DFT results

Compound  Space group  Case  Method  Density of states within about 0.4 eV of the Fermi level [states/eV per atom]
Hf3SiNb2N6  P-3m1  +1.5% uniaxial strain along [11-20]  GGA-PBE  0.335